Calculated properties

Zn2EuP2 (P-3m1, no. 164) | revPBE+D3 | V/N: 18.5 A^3/atom